First-principles data

According to PBEsol, BaMgHfSe4 (space group P4/nbm) has an elastic constant C13 of 12.24 GPa, an elastic constant C33 of 68.90 GPa, an elastic constant C44 of 8.25 GPa, a ν_VRH of 0.295, a polycrystalline longitudinal elastic wave velocity v_l of 2.879 km s⁻¹ and a polycrystalline transverse sound velocity of 1.552 km s⁻¹. According to MACE-MPA-0 (machine-learned potential), FeRhCu4 (space group Amm2) has a mean atomic volume of 12.5 A^3/atom. According to vdW-DF2, Sn6Si3Ge (space group R3m) has a mean atomic volume of 32.7 A^3/atom. At the PBEsol level, Ba2NF (space group R-3m) shows a computed lowest direct band-gap energy E_dir of 0.921 eV. At the HSE06 level, Sr7CaP4 (space group R3m) shows a mean atomic volume of 41.9 A^3/atom. According to PBEsol, KLiTe (space group Pnma) has a polycrystalline transverse sound velocity of 2.082 km s⁻¹ and an elastic Debye temperature θ_D of 225.7 K. At the PET-OMAD-S+D3(BJ) (machine-learned potential) level, LiCdP (space group R-3m) shows a bulk modulus of 59 GPa. At the PBEsol level, Ti3Mo5 (space group P4mm) shows a bulk resistivity at room temperature of 31.4 μΩ cm. According to PET-OMAD-S (machine-learned potential), Cu2Ti4SbP5 (space group Fmm2) has a ΔE_f of -0.62 eV per atom. At the MACE-MPA-0 (machine-learned potential) level, SnGe2SiS8 (space group P-4) shows a bulk modulus of 22 GPa. According to r2SCAN+SOC, LaPdSi (space group I41md) (uniaxially strained by +0.75% along [110]) has a mean atomic volume of 22.5 A^3/atom. According to PBEsol+D3(BJ), ZnAlAsSe (space group R3m) has a bulk modulus of 70 GPa. According to r2SCAN, ZnSbS (space group Pmn21) has a density of states within about 0.2 eV of the Fermi energy of 0.102 states/eV per atom, an isotropically averaged Drude plasma energy of 3.748 eV and a bulk resistivity × MFP, directional mean of 41.00 10⁻¹⁶ Ω m². At the LDA level, Ga3AlAs2Sb2 (space group Pmm2) (+1.6% biaxial strain in the (100) plane) shows a mean atomic volume of 25.5 A^3/atom. According to r2SCAN+rVV10, Mg3BeC8 (space group Immm) (remark: doubtful) has a directionally averaged hole effective mass (harmonic mean) of 1.382 m_0. At the SevenNet-0 (machine-learned potential) level, CaY2InN (space group P4/mmm) shows a ΔE_f of -0.95 eV per atom. At the HSE12s level, NaGaSe2O8 (space group C2/m) shows a lowest zone-center optical phonon frequency (negative if imaginary) of 77.25 1/cm. According to PBEsol+D3, OF2 (space group I41/amd) has a lowest zone-center optical phonon frequency (negative if imaginary) of -35.17 1/cm. According to r2SCAN, V2W (space group Fmmm) has a lattice parameter a of 4.300 Å, a lattice parameter b of 4.325 Å, a cell length c of 9.085 Å, a mass per unit volume of 11.23 g/cc, a mean NN distance of 2.625 Å and a V–neighbour distance averaged over the 8 closest atoms of 2.632 Å. According to PBEsol, TaPt3 (space group Pm-3m) has a bulk resistivity at room temperature of 59.3 μΩ cm. At the r2SCAN level, CaMg2AsBi (space group P3m1) shows a mean atomic volume of 26.6 A^3/atom. According to SevenNet-l3i5 (machine-learned potential), InGa2N2As (space group P3m1) ((10-10) plane strained biaxially by +1.2%) has an elastic strain energy of 2.229 meV per atom and an average in-plane normal stress (+ tensile, − compressive) of 1.760 GPa. According to PBEsol, In3ScO6 (space group R-3) has an elastic constant C13 of 125.5 GPa, an elastic constant C33 of 204.6 GPa, an elastic constant C44 of 63.72 GPa, a ν_VRH of 0.333, a polycrystalline longitudinal elastic wave velocity v_l of 6.185 km s⁻¹ and a polycrystalline transverse sound velocity of 3.092 km s⁻¹. According to MACE-MPA-0 (machine-learned potential), TiCu4ZnAl2 (space group P4/mmm) has a shear modulus (VRH average) of 44.10 GPa, a Hill-averaged Young's modulus of 118.2 GPa, an elastic constant C11 of 227.0 GPa, an elastic constant C12 of 47.78 GPa, an elastic constant C13 of 117.2 GPa and an elastic constant C33 of 119.9 GPa. At the PBEsol level, La2Sc2InN5 (space group R3m) (remark: doubtful) shows an average high-frequency dielectric constant of 12.64 and an isotropically averaged refractive index n(λ → ∞) of 3.555. According to MACE-MPA-0 (machine-learned potential), In2MnCdF6 (space group Fm-3m) (remark: not the ground state) has a lowest zone-center optical phonon frequency (negative if imaginary) of -50.32 1/cm. According to PET-OMAD-S (machine-learned potential), MgZn3Se2Te2 (space group Amm2) has a ΔE_f of -0.63 eV per atom. At the SevenNet-l3i5 (machine-learned potential) level, Pb4As2ClBr (space group P2/m) shows a mean atomic volume of 30.4 A^3/atom. According to PET-OMat-S (machine-learned potential), LaMn2Si2 (space group I4/mmm) has a ΔE_f of -0.57 eV per atom. According to LDA, MoAu6Zn (space group P4/mmm) (remark: doubtful: a missing or small moment may come from starting with too little spin, or none) has a magnetization M of 0.00 μ_B/atom. At the r2SCAN+D3(BJ) level, β-InSe (uniaxially strained by +1% along [11-20]) shows a mean atomic volume of 29.8 A^3/atom. According to SevenNet-0 (machine-learned potential), BaSr3O4 (space group Pm-3m) ((001) plane strained biaxially by +1%) has a lowest zone-center optical phonon frequency (negative if imaginary) of 73.86 1/cm.